Simulation summary

When the reaction Si-C + CH3OH → Si-OCH3 + H-C of one molecule with one Si-C bond in amorphous SiOCN with 11% H (modelled as Si40O40N18C10H14) (at one 1.91 Å bond picked for a low transition state, with the attacked Si bonded to 1 O and 3 C, and the leaving C to 4 Si at angles of 106°, 107° and 122° to the bond, before the molecule comes) is calculated with r2SCAN+rVV10 (remark: the glass is a bond-switching model), the Bader effective charge of the Si being attacked is 2.88 e and the partial charge (Bader) on the leaving C is -2.78 e.